HP3-silicon disulfide, (110) surface, t_film = 7.8 Å | HSEsol | computed Eg 3.3 eV
GeSi₂N₄ in P2₁/m | TPSS | computed Eg 3.8 eV